Calculated properties

| compound | space group | system | method | remark | C_Q(⁷⁵As) [MHz] |
|---|---|---|---|---|---|
| zinc-blende GaAs | No. 216 | (Vac_Ga + Vac_As) complex, charge +1, spin 1/2, about Cs symmetry, nucleus: As with 3 Ga at 2.45 Å, with the most spin | PBEsol on HSE06 geometries | sensitive to the k-mesh; rough, as it's sensitive to the k-mesh | 34.8 |